Calculations on KMgF3(110)/ZrOS(110) with r2SCAN+rVV10 with HSE06 band edges yield a valence band offset of the film with respect to the substrate of -4.52 eV and a conduction band offset of the film with respect to the substrate of 1.79 eV.
With r2SCAN+rVV10 with HSE06 band edges, we obtain for InSb(110)/RbLaO2(0001), lattice match 2 a valence band offset of the film with respect to the substrate of 0.136 eV and a conduction band offset of the film with respect to the substrate of -4.52 eV.
Calculations on Ba2ZrO4(001)/LiCl(100) with r2SCAN+rVV10 with HSE06 band edges yield a valence band offset of the film with respect to the substrate of 2.34 eV and a conduction band offset of the film with respect to the substrate of -0.948 eV.
With r2SCAN+rVV10 with HSE06 band edges, we obtain for Li2S(110)/AgInS2(110) a valence band offset of the film with respect to the substrate of -0.977 eV and a conduction band offset of the film with respect to the substrate of 1.89 eV.
Calculations on AlF3(10-14)/P2O5(100) with r2SCAN+rVV10 with HSE06 band edges yield a valence band offset of the film with respect to the substrate of -1.80 eV and a conduction band offset of the film with respect to the substrate of 1.34 eV.
With r2SCAN+rVV10 with HSE06 band edges, we obtain for cubic ZrO2(110)/Mg3BN3(10-10) a valence band offset of the film with respect to the substrate of -1.85 eV and a conduction band offset of the film with respect to the substrate of 0.564 eV.
With r2SCAN+rVV10 with HSE06 band edges, we obtain for ScN(100)/La2SiO5(010) a valence band offset of the film with respect to the substrate of 2.90 eV and a conduction band offset of the film with respect to the substrate of -2.42 eV.
Calculations on Fd-3m MgAl2O4(110) on Pm-3m CsPbBr3(110) with r2SCAN+rVV10 with HSE06 band edges yield a valence band offset of the film with respect to the substrate of -3.43 eV and a conduction band offset of the film with respect to the substrate of 2.82 eV.
With r2SCAN+rVV10 with HSE06 band edges, we obtain for CeO2(110)/Zn2V2O7(021) a valence band offset of the film with respect to the substrate of -0.0841 eV and a conduction band offset of the film with respect to the substrate of -0.0582 eV.
With r2SCAN+rVV10 with HSE06 band edges, we obtain for hexagonal CuAlO2(10-10)/InP(100) a valence band offset of the film with respect to the substrate of -0.770 eV and a conduction band offset of the film with respect to the substrate of 1.35 eV.
With r2SCAN+rVV10 with HSE06 band edges, we obtain for KBr(100)/P(010) a valence band offset of the film with respect to the substrate of -2.12 eV and a conduction band offset of the film with respect to the substrate of 3.00 eV.
Calculations on CdBr2(0001) [4H polytype]/PtS2(0001) with r2SCAN+rVV10 with HSE06 band edges yield a valence band offset of the film with respect to the substrate of -2.01 eV and a conduction band offset of the film with respect to the substrate of 0.677 eV.
With r2SCAN+rVV10 with HSE06 band edges, we obtain for CaS(100)/BaO(100), lattice match 2 a valence band offset of the film with respect to the substrate of -0.0648 eV and a conduction band offset of the film with respect to the substrate of 0.104 eV.
Calculations on HfSiO4(100)/TiO2(110) (P42/mnm) with r2SCAN+rVV10 with HSE06 band edges yield a valence band offset of the film with respect to the substrate of -1.63 eV and a conduction band offset of the film with respect to the substrate of 2.29 eV.
With r2SCAN+rVV10 with HSE06 band edges, we obtain for BaSnF6(11-20)/CaMg2As2(0001) a valence band offset of the film with respect to the substrate of -7.25 eV and a conduction band offset of the film with respect to the substrate of -1.34 eV.
With r2SCAN+rVV10 with HSE06 band edges, we obtain for hexagonal BN(0001)/MgB4(100) a valence band offset of the film with respect to the substrate of -4.28 eV and a conduction band offset of the film with respect to the substrate of 0.560 eV.